Simulation summary

compound, space group, system, functional, "distance from the Sn atom to its nearest neighbour, B (charge +1) [Å]", displacement of the Sn atom from the lattice site (charge +1) [Å], "distance from the Sn atom to its nearest neighbour, B (charge 0) [Å]", displacement of the Sn atom from the lattice site (charge 0) [Å], "distance from the Sn atom to its nearest neighbour, B (charge -2) [Å]", displacement of the Sn atom from the lattice site (charge -2) [Å]
monoclinic boron carbide, Cm, "tin-on-carbon substitution, Wyckoff 2a site, 6-fold coordinated by B, mean neighbour distance 1.74 Å", HSE06, 1.92, 0.37, 1.92, 0.33, 1.97, 0.44